Q: What does HSE06 on r2SCAN+rVV10 geometries give for polar orthorhombic (Pca21) Hf0.5Zr0.5O2 with Ti on 6.25% of the cation sites ((001) film at +1% biaxial strain, one quasi-random Hf15Zr15Ti2O64 cell, uniform polarization reversal with oxygen crossing the cation planes, through Pbcm) (remark: not checked against measurements)?
A: The switching barrier is 180.7 meV per formula unit.

Task: estimate the DFT-LDA result for In-doped wurtzite GaN with In on 50% of cation sites (0 GPa, one Ga₂₄In₂₄N₄₈ quasirandom supercell, spatially uniform +P to −P switching through P6_3/mmc) (remark: not checked against measurements).
Answer: switching barrier 379.1 meV per formula unit, energy of the reversed state relative to the start, with the dopants left in place 0.6 meV per formula unit and spontaneous polarization (half the charge switched along c) 121.5 μC/cm²

Q: What does r²SCAN give for polar orthorhombic (Pca21) Hf0.5Zr0.5O2 with Sc on 6.25% of the cation sites and F on 3.12% of the anion sites (stress-free, one quasi-random Hf15Zr15Sc2O62F2 cell, uniform polarization reversal with the polar and spacer layers swapping roles) (remark: not checked against measurements; another path to the same state is lower)?
A: The switching barrier is 81.7 meV per formula unit.

Q: What does DFT-LDA give for Sc-doped wurtzite GaN with Sc on 25% of cation sites ((0001) film, εxx = εyy = -3%, single SQS cell (Ga₃₆Sc₁₂N₄₈), lowest unconstrained switching pathway found, 48 f.u. switched) (remark: not checked against measurements)?
A: The switching barrier is 107.8 meV per formula unit.

Task: estimate the HSE06 on r2SCAN+rVV10 geometries result for polar orthorhombic (Pca2_1) Hf₀.₅Zr₀.₅O₂, Y on 6.25% of cation sites, Ga on 6.25% of cation sites, compensating O vacancies on 3.12% of O sites (zero external stress, single Hf₁₄Zr₁₄Y₂Ga₂O₆₂ SQS cell, concerted ferroelectric switching by O migration across the cation layers via Pbcm) (remark: not checked against measurements).
Answer: switching barrier 170.2 meV per formula unit

Q: What does r²SCAN give for wurtzite ZnO with Cd on 50% of the cation sites (stress-free, one quasi-random Zn24Cd24O48 cell, lowest unconstrained path found for polarization reversal in 48 formula units) (remark: not checked against measurements)?
A: The switching barrier is 47.7 meV per formula unit.

Task: estimate the r²SCAN result for Gd-doped wurtzite AlN with Gd on 16.7% of cation sites (film orientation (0001), biaxial strain -1%, one Al₄₀Gd₈N₄₈ SQS, switching path: uniform, via layered hexagonal) (remark: not checked against measurements).
Answer: switching barrier 490.4 meV per formula unit and energy of the reversed state relative to the start, with the dopants left in place 8.1 meV per formula unit

Task: estimate the r2SCAN+rVV10 result for polar orthorhombic (Pca21) ZrO2 with Gd on 6.25% of the cation sites and compensating vacancies on 1.56% of the O sites ((001) film at -1% biaxial strain, one quasi-random Zr30Gd2O63 cell, lowest unconstrained path found for polarization reversal in 32 formula units) (remark: not checked against measurements).
Answer: switching barrier 18.9 meV per formula unit

Task: estimate the r²SCAN result for Sc-doped polar orthorhombic ZrO₂ (Pca2₁) with Sc on 6.25% of cation sites and charge-compensating vacancies on 1.56% of O sites ((001) epitaxial film, biaxial strain of -3%, alloy modelled by one Zr₃₀Sc₂O₆₃ SQS, spatially uniform switching where the spacer layers turn polar and the polar layers turn into spacers) (remark: not checked against measurements).
Answer: switching barrier 41.6 meV per formula unit, energy of the reversed state relative to the start, with the dopants left in place 19.9 meV per formula unit and spontaneous polarization (half the charge switched along c) 57.0 μC/cm²

Task: estimate the RPA@r2SCAN on r2SCAN+rVV10 geometries result for Pca2₁ ZrO₂ ((001) film, biaxial strain ε = -2%, uniform switching, tetragonal pathway) (remark: not checked against measurements).
Answer: switching barrier 47.1 meV per formula unit

Task: estimate the r²SCAN result for Mg-doped wurtzite ZnO with Mg on 33.3% of cation sites (unstressed, one Zn₃₂Mg₁₆O₄₈ SQS, +P to −P along the lowest unconstrained path located, 48 f.u. switched) (remark: not checked against measurements; its saddle is one of uniform reversal).
Answer: switching barrier 59.8 meV per formula unit

Task: estimate the GGA-PBEsol result for La-doped polar orthorhombic Hf₀.₅Zr₀.₅O₂ (Pca2₁) with La on 6.25% of cation sites and charge-compensating vacancies on 1.56% of O sites (ε = +1% (biaxial), (111) film, Hf₁₅Zr₁₅La₂O₆₃ SQS supercell, uniform P reversal, oxygen moving across the cation planes via a Pbcm structure) (remark: not checked against measurements).
Answer: switching barrier 141.9 meV per formula unit, energy of the reversed state relative to the start, with the dopants left in place 1.9 meV per formula unit and spontaneous polarization (half the charge switched along c) 67.1 μC/cm²

Q: What does r2SCAN+rVV10 give for HfO₂ (polar orthorhombic, No. 29) doped with Ca and Mo on 6.25% and 6.25% of the cation sites respectively (stress-free, one SQS (Hf₂₈Ca₂Mo₂O₆₄), homogeneous switching, polar layers become spacers and spacers become polar) (remark: not checked against measurements; another path to the same state is lower)?
A: The switching barrier is 63.6 meV per formula unit.

Task: estimate the GGA-PBEsol result for Hf₀.₅Zr₀.₅O₂ (polar orthorhombic, No. 29) doped with Al and Ta on 6.25% and 6.25% of the cation sites respectively (zero pressure, single Hf₁₄Zr₁₄Al₂Ta₂O₆₄ SQS realization, uniform (no nucleation or domain walls) switching through the tetragonal phase) (remark: not checked against measurements; the tetragonal structure is distorted).
Answer: switching barrier 44.6 meV per formula unit, energy of the reversed state relative to the start, with the dopants left in place 3.3 meV per formula unit and spontaneous polarization (half the charge switched along c) 49.5 μC/cm²

Q: What does r2SCAN+rVV10 give for In-doped wurtzite Ga₀.₇₅Sc₀.₂₅N with In on 12.5% of cation sites (0 GPa, one Ga₃₀Sc₁₂In₆N₄₈ quasirandom supercell, spatially uniform +P to −P switching through P6_3/mmc) (remark: not checked against measurements)?
A: The switching barrier is 247.6 meV per formula unit, the energy of the reversed state relative to the start, with the dopants left in place is 4.3 meV per formula unit and the spontaneous polarization (half the charge switched along c) is 118.3 μC/cm².

Q: What does r2SCAN+rVV10 give for Sc-doped wurtzite GaN with Sc on 8.33% of cation sites ((0001) film, εxx = εyy = +1%, single SQS cell (Ga₄₄Sc₄N₄₈), lowest unconstrained switching pathway found, 48 f.u. switched) (remark: not checked against measurements)?
A: The switching barrier is 107.4 meV per formula unit.

Q: What does GGA-PBEsol give for wurtzite-structure Al₀.₆₇Sc₀.₃₃N containing 2.08 at.% calcium and 2.08 at.% hafnium relative to total cations (unstressed, one Al₃₀Sc₁₆HfCaN₄₈ SQS, +P to −P along the lowest unconstrained path located, 48 f.u. switched) (remark: not checked against measurements; its saddle is one of uniform reversal)?
A: The switching barrier is 40.3 meV per formula unit.

Q: What does r²SCAN give for polar orthorhombic (Pca21) Hf0.5Zr0.5O2 with Ti on 9.38% of the cation sites (stress-free, one quasi-random Zr15Hf14Ti3O64 cell, uniform polarization reversal with the polar and spacer layers swapping roles) (remark: not checked against measurements; another path to the same state is lower)?
A: The switching barrier is 37.2 meV per formula unit.

Q: What does DFT-LDA give for polar orthorhombic (Pca21) ZrO2 with Co on 3.12% of the cation sites and compensating vacancies on 1.56% of the O sites (stress-free, one quasi-random Zr31CoO63 cell, uniform polarization reversal with oxygen crossing the cation planes, through Pbcm) (remark: not checked against measurements)?
A: The switching barrier is 122.5 meV per formula unit, the energy of the reversed state relative to the start, with the dopants left in place is 0.0 meV per formula unit and the spontaneous polarization (half the charge switched along c) is 65.7 μC/cm².

Task: estimate the r2SCAN+rVV10 result for Sc-doped polar orthorhombic HfO₂ (Pca2₁) with Sc on 6.25% of cation sites and charge-compensating vacancies on 1.56% of O sites (ε = -3% (biaxial), (001) film, Hf₃₀Sc₂O₆₃ SQS supercell, uniform P reversal, oxygen moving across the cation planes via a Pbcm structure) (remark: not checked against measurements).
Answer: switching barrier 124.9 meV per formula unit, energy of the reversed state relative to the start, with the dopants left in place 1.6 meV per formula unit and spontaneous polarization (half the charge switched along c) 66.2 μC/cm²

Q: What does r2SCAN+rVV10 give for Al-doped polar orthorhombic ZrO₂ (Pca2₁) with Al on 6.25% of cation sites and charge-compensating vacancies on 1.56% of O sites (ε = +1% (biaxial), (111) film, Zr₃₀Al₂O₆₃ SQS supercell, uniform P reversal, oxygen moving across the cation planes via a Pbcm structure) (remark: not checked against measurements)?
A: The switching barrier is 142.1 meV per formula unit, the energy of the reversed state relative to the start, with the dopants left in place is 17.9 meV per formula unit, the spontaneous polarization (half the charge switched along c) is 75.2 μC/cm² and the spontaneous polarization (normal to the film) is 43.3 μC/cm².

Q: What does DFT-LDA give for HfO₂ (polar orthorhombic, No. 29) doped with La and Mo on 6.25% and 3.12% of the cation sites respectively (zero pressure, single Hf₂₉La₂MoO₆₄ SQS realization, uniform (no nucleation or domain walls) switching through the tetragonal phase) (remark: not checked against measurements)?
A: The switching barrier is 46.0 meV per formula unit, the energy of the reversed state relative to the start, with the dopants left in place is -11.1 meV per formula unit and the spontaneous polarization (half the charge switched along c) is 54.4 μC/cm².

Task: estimate the r²SCAN result for Pca2₁ HfO₂ ((101) film, biaxial strain ε = +1%, uniform switching, tetragonal pathway) (remark: not checked against measurements).
Answer: switching barrier 78.2 meV per formula unit and spontaneous polarization (half the charge switched along c) 49.7 μC/cm²

Task: estimate the r2SCAN+rVV10 result for Ca-doped polar orthorhombic Hf₀.₅Zr₀.₅O₂ (Pca2₁) with Ca on 3.12% of cation sites and charge-compensating vacancies on 1.56% of O sites ((111) epitaxial film, biaxial strain of +1%, alloy modelled by one Zr₁₆Hf₁₅CaO₆₃ SQS, spatially uniform switching where the spacer layers turn polar and the polar layers turn into spacers) (remark: not checked against measurements).
Answer: switching barrier 49.7 meV per formula unit, energy of the reversed state relative to the start, with the dopants left in place 13.5 meV per formula unit, spontaneous polarization (half the charge switched along c) 47.6 μC/cm² and spontaneous polarization (normal to the film) 27.4 μC/cm²